Q: What does r2SCAN+D4 give for BiSeCl (bismuth selenochloride) [Pnma, no. 62]?
A: The net magnetic moment μ is 0.00 μB/atom.

Q: What does r2SCAN, of the electrons alone, at long wavelengths give for ScTeCl [Cccm, no. 66]?
A: The n_max − n_min is 0.681 and the refr. index is 2.525.